{"compound": "Pt6PdTa", "space_group": "P4/mmm", "method": "DFT-r2SCAN", "incompressibility [GPa]": 265}
{"compound": "Zn7Nb", "space_group": "Fm-3m", "method": "DFT-r2SCAN", "incompressibility [GPa]": 107}
{"compound": "Na2GeTeO6", "space_group": "P-31c", "method": "DFT-r2SCAN", "incompressibility [GPa]": 94}
{"compound": "TaAgO2F2", "space_group": "P2_1/m", "method": "DFT-r2SCAN", "incompressibility [GPa]": 69}